First-principles data

4H-CSi, substitutional Mg impurity at the Si site paired with a substitutional B impurity at the C site, 4H polytype, charge 0, spin 1/2, on the hexagonal site of Si and the quasi-cubic site of C, about C1 symmetry, nucleus: Si with 4 C at 1.86 to 1.88 Å, 1.86 Å from the atom with the most spin by PBEsol on HSE06 geometries (remark: this charge is never the stable one; the isotropic part lacks core polarization) -> isotropic ²⁹Si hyperfine coupling a 12.5 MHz, axial ²⁹Si hyperfine coupling b (A∥ = a + 2b) 0.20 MHz